DFT results

According to DFT (PBEsol), SrCa₂Cu₉ (R3̄m) (-3% biaxial strain parallel to (0001), zero out-of-plane strain) has a near-Fermi-level density of states (DOS, window half-width ≈ 0.4 eV) of 0.444 states/eV per atom, an elastic strain energy of 17.85 meV atom⁻¹ and a mean in-plane stress σ∥ (positive = tensile) of -5.879 GPa.
At the r2SCAN meta-GGA level, Y₆Ru₄ZnCd (P4/mmm) (-2.25% [001] uniaxial strain, lateral dimensions fixed) shows a near-Fermi-level density of states (DOS, window half-width ≈ 0.4 eV) of 0.594 states/eV per atom and a uniaxial stress (+ tensile, − compressive) of -2.628 GPa.
According to DFT (PBEsol), Fe₈Al₃ (R3̄m) (FM ordering) has a near-Fermi-level density of states (DOS, window half-width ≈ 0.4 eV) of 0.831 states/eV per atom, a spin polarisation near the Fermi level of -20.18 % and a largest single-site spin moment (m_max) of 2.335 μ_B.
At the optB86b-vdW level, Nb₂MnAu₉ (P4/mmm) shows a near-Fermi-level density of states (DOS, window half-width ≈ 0.4 eV) of 1.304 states/eV per atom, a spin polarisation near the Fermi level of -14.73 % and a largest single-site spin moment (m_max) of 4.069 μ_B.
According to HSE06 hybrid DFT, TiNi₆Ge₆ (P6/mmm) has a near-Fermi-level density of states (DOS, window half-width ≈ 0.4 eV) of 0.173 states/eV per atom, a spin polarisation near the Fermi level of -11.44 % and a largest single-site spin moment (m_max) of 0.794 μ_B.
At the WC level, ZrIrSi (Pnma) shows a near-Fermi-level density of states (DOS, window half-width ≈ 0.4 eV) of 0.538 states/eV per atom.
At the r²SCAN+D3(BJ) level, ZrV₃S₅Te₃ (P3m1) (with the lattice vectors of ZrMo₃S₅Te₃) shows a near-Fermi-level density of states (DOS, window half-width ≈ 0.4 eV) of 0.391 states/eV per atom, a spin polarisation near the Fermi level of 14.90 % and a largest single-site spin moment (m_max) of 1.227 μ_B.
According to rMS-RPBEl, TaNb₂Co₂Al₇ (Cm) (uniaxially strained by -1.5% along [010]) has a near-Fermi-level density of states (DOS, window half-width ≈ 0.4 eV) of 0.628 states/eV per atom.
According to r2SCAN meta-GGA, Hf₃Zr₃Ru₄Ir₂ (P4/mmm) has a near-Fermi-level density of states (DOS, window half-width ≈ 0.4 eV) of 0.539 states/eV per atom.
At the mBEEF level, WTa3S8 (P-6m2) (on the lattice of WTa3Se8) shows a near-Fermi-level density of states (DOS, window half-width ≈ 0.4 eV) of 0.508 states/eV per atom.
At the r²SCAN+D3(BJ) level, Ag4SeF2 (P21/m) shows a near-Fermi-level density of states (DOS, window half-width ≈ 0.4 eV) of 0.192 states/eV per atom.
At the DFT (PBEsol) level, CuRuAl₁₂ (R3̄) shows a near-Fermi-level density of states (DOS, window half-width ≈ 0.4 eV) of 0.349 states/eV per atom.
According to SCAN, Ta₂V₂HfCr₇Mo₄ (I4̄2m) has a near-Fermi-level density of states (DOS, window half-width ≈ 0.4 eV) of 0.751 states/eV per atom.
According to r2SCAN meta-GGA, Sn₇SiC₄ (P3m1) has a near-Fermi-level density of states (DOS, window half-width ≈ 0.4 eV) of 0.266 states/eV per atom.
According to DFT-LDA, Mg₃WAu₁₂ (P4/mmm) has a near-Fermi-level density of states (DOS, window half-width ≈ 0.4 eV) of 0.576 states/eV per atom.
At the r2SCAN meta-GGA level, Na₂CoSe₂ (Ibam) (↑↑ spin arrangement) (remark: doubtful: the cell isn't fully relaxed) shows a near-Fermi-level density of states (DOS, window half-width ≈ 0.4 eV) of 0.437 states/eV per atom, a spin polarisation near the Fermi level of -95.12 % and a largest single-site spin moment (m_max) of 2.295 μ_B.
At the DFT (PBEsol) level, Ag₃Mn₃VS₈ (R3̄m) shows a near-Fermi-level density of states (DOS, window half-width ≈ 0.4 eV) of 0.567 states/eV per atom, a spin polarisation near the Fermi level of 16.02 % and a largest single-site spin moment (m_max) of 3.131 μ_B.
According to r²SCAN-L, La₃Pt₂O₇ (I4/mmm) has a near-Fermi-level density of states (DOS, window half-width ≈ 0.4 eV) of 0.129 states/eV per atom.
At the rVV10 level, ReMo₃S₈ (Imm2) shows a near-Fermi-level density of states (DOS, window half-width ≈ 0.4 eV) of 0.285 states/eV per atom.
According to DFT (PBEsol), Zr₂Fe₂GeSb (I4̄2d) (NSP calculation) has a near-Fermi-level density of states (DOS, window half-width ≈ 0.4 eV) of 1.532 states/eV per atom and a relative energy vs. the run started from ferromagnetic order of 70.12 meV per Fe atom.
According to HISS, Co₃Pt₄Cu₅ (P3m1) (uniaxially strained by +0.75% along [112̄0]) has a near-Fermi-level density of states (DOS, window half-width ≈ 0.4 eV) of 0.317 states/eV per atom, a spin polarisation near the Fermi level of -2.29 % and a largest single-site spin moment (m_max) of 2.001 μ_B.
According to DFT (PBEsol), KPdAu3C6N6 (P312) (remark: doubtful: a missing or small moment may come from starting with too little spin, or none) has a near-Fermi-level density of states (DOS, window half-width ≈ 0.4 eV) of 0.329 states/eV per atom.
According to optB88-vdW, TaVSi₆C₈ (Pm) (+3% [100] uniaxial strain, lateral dimensions fixed) has a near-Fermi-level density of states (DOS, window half-width ≈ 0.4 eV) of 0.242 states/eV per atom, a spin polarisation near the Fermi level of 5.09 % and a largest single-site spin moment (m_max) of 0.612 μ_B.
At the DFT (PBEsol) level, MnFe₂Ga (P4/mmm) (remark: not the ground state) shows a near-Fermi-level density of states (DOS, window half-width ≈ 0.4 eV) of 0.934 states/eV per atom, a spin polarisation near the Fermi level of -4.86 % and a largest single-site spin moment (m_max) of 2.655 μ_B.